Q: What does HISS give for a (110)-oriented La₅NS₄ surface (I4/mmm, #139) (film 5.7 angstroms in thickness) (remark: doubtful: it includes the strain energy of another functional's geometry)?
A: The surface energy σ is 0.57 J/m².